Computed values

Compound, Case, Method, Remark, "Change from the bulk in the spacing between cation layers 3 and 4 (counted from the surface, mean of both faces) [%]"
a free-standing (010) film of 8 cation layers cut from polar orthorhombic (Pca21) Hf0.5Zr0.5O2, "polar axis c, Hf and Zr in alternate planes, with 2 H2O taken up on each face per 27 Å² cell", r²SCAN+rVV10, not checked against measurements, -0.2